Relaxed structures from a DFT study of Hf on Si's site at the perfect screw dislocation in Si (Fd-3m)

They can include metastable forms and reference structures, such as a clean host or a free molecule. Learned potentials proposed many of the starting structures, and made any amorphous part.

The defect in the dipole's cell (HfSi575), relaxed in r2SCAN:
576
Lattice="20.3435 -18.8596 1.9249 19.8426 18.8596 -1.9245 0 0 15.3992" pbc="T T T"
Si 28.893 9.805 -0.957
Si 13.28 8.98 -0.7
Si 26.662 9.055 -0.738
Si 13.277 6.621 -0.632
Si 15.503 9.775 -0.553
Si 24.413 13.005 -0.575
Si 17.762 5.875 -0.465
Si 24.442 5.917 -0.54
Si 19.981 6.681 -0.455
Si 19.974 9.038 -0.495
Si 22.196 9.841 -0.538
Si 15.503 12.132 -0.517
Si 22.19 12.2 -0.482
Si 17.721 12.934 -0.44
Si 17.79 3.521 -0.326
Si 17.702 15.289 -0.303
Si 19.912 16.104 -0.283
Si 13.567 -0.454 0.047
Si 15.731 0.363 -0.034
Si 39.047 0.386 0.014
Si 19.842 18.455 -0.035
Si 5.596 0.442 0.084
Si 32.433 0.28 0.247
Si 24.656 -3.505 0.386
Si 13.502 -2.813 0.358
Si 5.488 2.788 0.36
Si 34.54 3.496 0.415
Si 26.885 -2.712 0.523
Si 11.318 -3.705 0.644
Si 28.889 0.279 0.568
Si 32.336 2.656 0.586
Si 7.719 3.516 0.607
Si 11.307 -6.025 0.719
Si 7.713 5.893 0.699
Si 29.159 -6.623 0.816
Si 30.019 6.637 0.841
Si 30.021 9.005 0.915
Si 9.056 -6.694 1.044
Si 9.927 6.667 1.041
Si 9.927 9.034 0.955
Si 31.354 -5.786 1.14
Si 31.318 -3.37 1.149
Si 27.782 5.903 1.121
Si 27.775 3.551 1.187
Si 12.156 9.798 1.169
Si 25.548 9.842 1.229
Si 12.202 2.679 1.346
Si 14.408 5.847 1.337
Si 25.546 12.207 1.298
Si 6.763 -2.667 1.381
Si 16.631 6.645 1.434
Si 23.324 6.701 1.395
Si 16.626 9.001 1.387
Si 23.319 9.059 1.368
Si 18.847 9.805 1.43
Si 14.382 12.909 1.4
Si 4.545 -3.49 1.503
Si 25.561 2.76 1.516
Si 14.423 3.488 1.486
Si 21.103 5.901 1.475
Si 18.839 12.16 1.477
Si 21.057 12.966 1.467
Si 33.585 -2.807 1.551
Si 10.283 -0.551 1.604
Si 18.912 2.734 1.631
Si 21.125 3.544 1.605
Si 21.03 15.32 1.612
Si 25.499 0.413 1.845
Si 16.777 -0.432 1.948
Si 23.331 -0.393 1.913
Si 2.192 0.415 1.912
Si 12.402 0.354 1.88
Si 18.984 0.383 1.893
Si 33.643 -0.487 2.012
Si 6.675 -0.34 2.031
Si 35.804 0.376 1.984
Si 19.159 -16.122 2.191
Si 21.37 -15.306 2.208
Si 21.28 -3.542 2.202
Si 16.829 -2.786 2.181
Si 23.492 -2.731 2.245
Si 21.351 -12.95 2.335
Si 19.092 -6.699 2.336
Si 21.31 -5.895 2.343
Si 14.617 -3.593 2.288
Si 35.673 2.719 2.289
Si 4.362 3.575 2.287
Si 16.893 -12.212 2.381
Si 23.57 -12.145 2.407
Si 16.882 -9.856 2.426
Si 23.571 -9.787 2.437
Si 19.103 -9.054 2.381
Si 14.63 -5.949 2.419
Si 14.671 -13.009 2.478
Si 25.798 -6.621 2.507
Si 10.153 -2.776 2.512
Si 12.412 -9.103 2.624
Si 25.791 -8.977 2.572
Si 12.415 -6.751 2.63
Si 28.055 -3.485 2.574
Si 31.156 3.487 2.592
Si 28.036 -5.853 2.692
Si 8.812 2.87 2.654
Si 31.154 5.849 2.709
Si 8.708 0.563 2.932
Si 28.895 9.813 2.894
Si 7.935 -5.872 3.035
Si 28.763 0.545 2.982
Si 11.057 5.856 3.034
Si 32.495 -6.699 3.068
Si 28.907 2.859 3.087
Si 26.672 6.674 3.108
Si 13.275 9.006 3.143
Si 26.669 9.041 3.117
Si 7.946 -3.502 3.156
Si 30.273 -2.75 3.184
Si 11.06 3.488 3.178
Si 13.282 6.643 3.216
Si 24.441 5.919 3.313
Si 15.505 9.777 3.297
Si 22.192 9.835 3.308
Si 15.5 12.13 3.333
Si 24.41 12.994 3.263
Si 24.452 3.566 3.438
Si 17.755 5.869 3.383
Si 19.975 6.676 3.39
Si 19.97 9.032 3.353
Si 22.187 12.193 3.364
Si 17.719 12.936 3.412
Si 34.717 -3.6 3.463
Si 3.396 -2.721 3.487
Si 15.56 2.701 3.47
Si 22.239 2.762 3.55
Si 17.778 3.512 3.519
Si 36.929 -2.787 3.566
Si 17.698 15.291 3.551
Si 19.909 16.104 3.574
Si 3.237 -0.38 3.828
Si 20.087 -0.406 3.849
Si 26.714 -0.358 3.758
Si 36.93 -0.436 3.849
Si 15.602 0.357 3.824
Si 22.273 0.413 3.817
Si 13.377 -0.46 3.928
Si 5.404 0.434 3.902
Si 32.518 0.361 3.947
Si 39.119 0.385 3.872
Si 19.853 18.453 3.862
Si 22.495 -16.094 4.107
Si 17.948 -3.571 4.122
Si 20.159 -2.757 4.096
Si 18.044 -15.336 4.153
Si 24.632 -3.495 4.235
Si 13.489 -2.805 4.207
Si 30.402 -0.567 4.193
Si 5.472 2.794 4.213
Si 18.018 -12.981 4.285
Si 24.689 -12.931 4.335
Si 20.236 -12.176 4.271
Si 20.225 -9.82 4.309
Si 22.447 -9.017 4.348
Si 15.755 -6.727 4.332
Si 22.438 -6.66 4.294
Si 17.973 -5.925 4.254
Si 34.531 3.494 4.273
Si 13.542 -12.24 4.446
Si 15.759 -9.084 4.367
Si 24.66 -5.855 4.388
Si 26.852 -2.683 4.354
Si 32.312 2.688 4.421
Si 26.912 -12.147 4.503
Si 13.54 -9.888 4.506
Si 26.913 -9.792 4.513
Si 11.258 -3.531 4.458
Si 7.657 3.685 4.494
Si 11.265 -5.907 4.554
Si 7.669 6.004 4.566
Si 29.15 -6.683 4.681
Si 30.017 6.654 4.693
Si 29.142 -9.041 4.757
Si 9.93 9.024 4.814
Si 30.021 9.015 4.766
Si 9.051 -6.68 4.898
Si 9.922 6.667 4.89
Si 31.403 -6.018 5.002
Si 27.793 5.901 5.015
Si 31.414 -3.699 5.057
Si 27.788 3.54 5.098
Si 12.164 9.764 5.052
Si 25.538 9.853 5.068
Si 25.535 12.211 5.145
Si 6.772 -2.699 5.202
Si 12.212 2.652 5.225
Si 14.404 5.842 5.187
Si 23.316 6.705 5.243
Si 16.625 8.999 5.238
Si 23.315 9.061 5.216
Si 4.551 -3.507 5.342
Si 14.43 3.477 5.342
Si 21.096 5.905 5.323
Si 16.63 6.64 5.287
Si 18.848 9.803 5.28
Si 18.842 12.161 5.328
Si 14.385 12.903 5.256
Si 21.063 12.968 5.316
Si 33.598 -2.818 5.394
Si 25.566 2.785 5.37
Si 8.687 0.532 5.455
Si 18.903 2.736 5.477
Si 21.115 3.55 5.452
Si 21.039 15.325 5.461
Si 6.568 -0.374 5.737
Si 18.959 0.384 5.723
Si 25.622 0.439 5.665
Si 33.669 -0.466 5.77
Si 16.771 -0.434 5.753
Si 23.415 -0.378 5.755
Si 2.209 0.412 5.824
Si 35.833 0.358 5.808
Si 12.3 0.325 5.875
Si 19.173 -16.124 6.041
Si 16.823 -2.785 6.023
Si 21.383 -15.313 6.057
Si 14.613 -3.595 6.134
Si 21.28 -3.534 6.056
Si 23.493 -2.72 6.102
Si 35.68 2.7 6.129
Si 4.359 3.573 6.146
Si 21.359 -12.957 6.186
Si 16.89 -12.21 6.233
Si 19.102 -9.051 6.234
Si 19.092 -6.695 6.19
Si 21.31 -5.889 6.196
Si 14.669 -13.011 6.334
Si 23.577 -12.155 6.259
Si 16.881 -9.854 6.279
Si 23.567 -9.799 6.288
Si 14.632 -5.949 6.261
Si 12.408 -9.089 6.448
Si 25.793 -9.018 6.417
Si 12.409 -6.733 6.433
Si 25.784 -6.657 6.351
Si 28 -3.514 6.392
Si 8.82 2.756 6.362
Si 31.123 3.481 6.446
Si 28.01 -5.878 6.535
Si 10.164 -2.885 6.505
Si 31.138 5.849 6.557
Si 30.36 -0.597 6.678
Si 28.892 9.812 6.745
Si 10.265 -0.579 6.78
Si 7.92 -5.871 6.891
Si 30.252 -2.907 6.901
Si 11.041 5.85 6.883
Si 26.646 6.732 6.944
Si 32.512 -6.75 6.98
Si 7.917 -3.504 7.034
Si 28.895 2.777 7.019
Si 11.029 3.481 7.003
Si 13.28 8.976 7.011
Si 26.655 9.077 6.959
Si 13.277 6.619 7.073
Si 15.503 9.772 7.15
Si 24.416 12.999 7.12
Si 17.763 5.876 7.236
Si 24.433 5.93 7.16
Si 19.983 6.68 7.245
Si 19.974 9.037 7.206
Si 22.198 9.839 7.161
Si 15.501 12.13 7.189
Si 22.191 12.198 7.217
Si 34.715 -3.604 7.313
Si 3.414 -2.723 7.331
Si 15.579 2.71 7.33
Si 24.441 3.577 7.287
Si 17.72 12.933 7.264
Si 36.922 -2.789 7.423
Si 22.23 2.767 7.395
Si 17.792 3.522 7.376
Si 17.696 15.289 7.403
Si 19.908 16.103 7.421
Si 32.377 0.305 7.627
Si 22.26 0.415 7.632
Si 13.569 -0.451 7.748
Si 3.373 -0.38 7.699
Si 20.062 -0.404 7.682
Si 26.617 -0.386 7.676
Si 36.873 -0.442 7.717
Si 15.733 0.367 7.67
Si 39.061 0.381 7.733
Si 19.833 18.453 7.687
Si 5.597 0.44 7.79
Si 20.15 -2.754 7.945
Si 28.723 0.558 7.871
Si 22.491 -16.093 7.972
Si 18.046 -15.34 7.999
Si 17.94 -3.565 7.97
Si 18.018 -12.986 8.131
Si 20.235 -12.18 8.117
Si 22.434 -6.666 8.144
Si 17.966 -5.922 8.105
Si 24.63 -3.51 8.081
Si 13.504 -2.811 8.059
Si 5.486 2.785 8.064
Si 34.52 3.466 8.104
Si 24.691 -12.932 8.197
Si 20.224 -9.825 8.157
Si 15.754 -9.082 8.218
Si 22.444 -9.022 8.197
Si 15.747 -6.725 8.184
Si 24.655 -5.868 8.234
Si 26.848 -2.707 8.215
Si 32.301 2.64 8.227
Si 13.527 -12.23 8.294
Si 11.319 -3.702 8.345
Si 7.718 3.512 8.31
Si 26.905 -12.131 8.403
Si 13.526 -9.866 8.352
Si 26.907 -9.782 8.393
Si 11.308 -6.021 8.42
Si 7.711 5.887 8.403
Si 29.141 -6.681 8.528
Si 30.016 6.663 8.546
Si 29.143 -9.041 8.61
Si 30.025 9.023 8.621
Si 9.057 -6.689 8.744
Si 9.926 6.659 8.748
Si 9.925 9.024 8.669
Si 27.76 6.005 8.849
Si 31.371 -5.95 8.855
Si 31.367 -3.6 8.905
Si 27.744 3.687 8.905
Si 12.156 9.779 8.895
Si 25.546 9.85 8.934
Si 12.203 2.681 9.048
Si 14.408 5.85 9.044
Si 25.546 12.213 9
Si 6.764 -2.669 9.081
Si 16.632 6.645 9.137
Si 23.323 6.706 9.1
Si 16.626 9.002 9.09
Si 23.319 9.063 9.071
Si 18.848 9.804 9.131
Si 14.376 12.913 9.103
Si 4.547 -3.495 9.202
Si 33.578 -2.833 9.238
Si 25.561 2.795 9.209
Si 14.424 3.491 9.19
Si 21.103 5.903 9.179
Si 18.84 12.16 9.179
Si 21.058 12.964 9.167
Si 10.285 -0.55 9.303
Si 18.916 2.735 9.336
Si 21.128 3.547 9.313
Si 21.029 15.319 9.313
Si 25.478 0.439 9.521
Si 33.469 -0.494 9.556
Si 23.319 -0.382 9.605
Si 35.687 0.343 9.646
Si 2.186 0.413 9.625
Si 12.403 0.356 9.582
Si 18.987 0.385 9.608
Si 16.78 -0.43 9.656
Si 6.678 -0.342 9.733
Si 19.157 -16.126 9.896
Si 21.368 -15.309 9.912
Si 21.277 -3.54 9.902
Si 16.832 -2.784 9.885
Si 23.486 -2.722 9.945
Si 21.348 -12.954 10.038
Si 19.09 -6.701 10.037
Si 21.308 -5.894 10.046
Si 14.62 -3.589 9.99
Si 35.645 2.689 9.98
Si 4.361 3.575 9.99
Si 16.883 -12.223 10.078
Si 23.566 -12.151 10.11
Si 16.877 -9.864 10.126
Si 23.564 -9.794 10.139
Si 19.099 -9.058 10.082
Si 14.633 -5.945 10.121
Si 14.66 -13.029 10.169
Si 25.782 -6.637 10.205
Si 10.155 -2.774 10.212
Si 12.415 -9.092 10.325
Si 25.781 -8.989 10.273
Si 12.418 -6.743 10.331
Si 28.01 -3.521 10.25
Si 28.769 0.568 10.323
Si 31.148 3.471 10.26
Si 28.014 -5.879 10.388
Si 8.813 2.869 10.356
Si 31.158 5.838 10.395
Si 8.711 0.562 10.634
Si 28.897 9.821 10.601
Si 7.936 -5.871 10.737
Si 28.903 2.852 10.731
Si 11.059 5.855 10.74
Si 32.496 -6.724 10.821
Si 30.247 -2.88 10.805
Si 26.662 6.717 10.835
Si 26.664 9.072 10.835
Si 7.948 -3.501 10.857
Si 11.061 3.488 10.881
Si 13.282 6.644 10.928
Si 13.274 9.008 10.865
Si 24.442 5.928 11.02
Si 15.504 9.782 10.999
Si 22.193 9.835 11.011
Si 15.498 12.137 11.036
Si 24.411 12.994 10.967
Si 24.466 3.573 11.145
Si 17.756 5.869 11.085
Si 19.976 6.676 11.093
Si 19.971 9.032 11.054
Si 22.188 12.193 11.066
Si 17.717 12.94 11.112
Si 34.701 -3.591 11.172
Si 3.396 -2.724 11.186
Si 15.562 2.7 11.172
Si 17.78 3.513 11.222
Si 36.911 -2.785 11.27
Si 22.253 2.765 11.257
Si 17.692 15.296 11.251
Si 19.904 16.106 11.271
Si 26.781 -0.328 11.362
Si 3.242 -0.382 11.531
Si 36.825 -0.436 11.543
Si 15.603 0.357 11.529
Si 22.307 0.416 11.535
Si 19.831 18.457 11.545
Si 30.233 -0.684 11.558
Si 13.378 -0.459 11.63
Si 20.112 -0.402 11.56
Si 32.395 0.276 11.593
Si 5.407 0.436 11.604
Si 39.048 0.38 11.57
Si 22.494 -16.096 11.811
Si 17.954 -3.569 11.824
Si 20.166 -2.754 11.801
Si 18.023 -15.351 11.853
Si 24.651 -3.474 11.924
Si 13.49 -2.804 11.908
Si 5.474 2.796 11.914
Si 18.007 -12.994 11.982
Si 24.69 -12.929 12.037
Si 20.228 -12.181 11.971
Si 20.224 -9.823 12.009
Si 22.447 -9.013 12.049
Si 15.757 -6.728 12.033
Si 22.445 -6.653 11.995
Si 17.975 -5.924 11.956
Si 26.871 -2.642 12.039
Si 34.505 3.457 11.972
Si 13.541 -12.245 12.137
Si 15.759 -9.086 12.066
Si 24.668 -5.837 12.086
Si 32.272 2.627 12.095
Si 26.912 -12.144 12.206
Si 13.541 -9.891 12.203
Si 26.913 -9.787 12.216
Si 11.259 -3.528 12.159
Si 7.659 3.689 12.195
Si 11.267 -5.903 12.255
Si 7.672 6.009 12.267
Si 29.143 -6.669 12.387
Si 30.027 6.641 12.383
Si 29.139 -9.029 12.462
Si 9.93 9.038 12.515
Si 30.026 9.007 12.465
Si 9.053 -6.673 12.603
Si 9.923 6.678 12.591
Si 31.378 -5.958 12.724
Si 27.808 5.884 12.705
Si 31.342 -3.622 12.81
Si 27.829 3.514 12.778
Si 12.154 9.802 12.761
Si 25.535 9.861 12.785
Si 6.773 -2.699 12.902
Si 12.212 2.65 12.925
Si 14.407 5.837 12.889
Si 23.317 6.704 12.949
Si 16.626 9.001 12.937
Si 23.315 9.061 12.921
Si 25.534 12.217 12.855
Si 4.552 -3.508 13.043
Si 14.431 3.473 13.042
Si 21.098 5.904 13.026
Si 16.631 6.642 12.986
Si 18.849 9.805 12.979
Si 18.843 12.163 13.025
Si 14.38 12.916 12.956
Si 21.064 12.97 13.015
Si 33.56 -2.827 13.101
Si 25.601 2.782 13.07
Si 8.689 0.533 13.155
Si 18.908 2.735 13.179
Si 21.121 3.549 13.155
Si 21.04 15.327 13.157
Si 6.572 -0.374 13.436
Si 18.969 0.383 13.426
Si 25.752 0.441 13.354
Si 33.51 -0.48 13.516
Si 16.779 -0.435 13.455
Si 23.506 -0.368 13.46
Si 2.196 0.415 13.513
Si 35.71 0.36 13.519
Si 12.297 0.324 13.575
Si 19.16 -16.127 13.739
Si 16.825 -2.786 13.723
Si 21.375 -15.313 13.756
Si 14.615 -3.595 13.834
Si 21.3 -3.527 13.757
Si 23.521 -2.714 13.802
Si 35.661 2.702 13.836
Si 4.361 3.58 13.843
Si 21.359 -12.954 13.884
Si 16.877 -12.226 13.93
Si 19.099 -9.054 13.934
Si 19.095 -6.696 13.89
Si 21.317 -5.885 13.896
Si 14.652 -13.036 14.025
Si 23.579 -12.143 13.958
Si 16.876 -9.864 13.977
Si 23.58 -9.782 13.987
Si 25.818 -6.608 14.049
Si 14.632 -5.95 13.96
Hf 30.526 0.366 13.983
Si 12.411 -9.092 14.146
Si 25.808 -8.982 14.115
Si 12.41 -6.734 14.132
Si 28.093 -3.385 14.07
Si 8.822 2.757 14.061
Si 28.044 -5.779 14.229
Si 10.163 -2.885 14.205
Si 31.145 3.453 14.168
Si 31.15 5.838 14.249
Si 30.268 -2.39 14.511
Si 10.265 -0.578 14.482
Si 7.919 -5.868 14.595
Si 11.042 5.852 14.58
Si 26.662 6.701 14.642
Si 32.491 -6.696 14.695
Si 7.916 -3.502 14.735
Si 28.947 2.63 14.664
Si 11.029 3.483 14.701
Si 34.707 -3.592 15.016
Si 3.414 -2.721 15.029
Si 15.579 2.706 15.027
Si 24.457 3.561 14.986
Si 36.916 -2.785 15.122
Si 22.242 2.762 15.094
Si 22.3 0.409 15.324
Si 3.371 -0.377 15.386
Si 20.088 -0.404 15.377
Si 26.712 -0.385 15.434
Si 36.851 -0.435 15.394
Si 20.158 -2.755 15.642
Si 22.492 -16.09 15.667
Si 18.035 -15.345 15.697
Si 17.945 -3.565 15.669
Si 18.011 -12.989 15.829
Si 20.231 -12.181 15.815
Si 22.443 -6.662 15.843
Si 17.967 -5.922 15.803
Si 24.696 -12.922 15.894
Si 20.226 -9.825 15.855
Si 15.754 -9.085 15.917
Si 22.448 -9.018 15.895
Si 15.747 -6.727 15.883
Si 24.667 -5.86 15.933
Si 13.536 -12.238 15.991
Si 13.526 -9.871 16.049
Si 26.911 -12.113 16.1
Si 26.919 -9.758 16.088
Si 29.152 -8.997 16.304
